Computed values

At the DFT-r2SCAN level, triclinic Na2MgGa3F12 [P-1] shows a net magnetization of 0.00 μB/atom.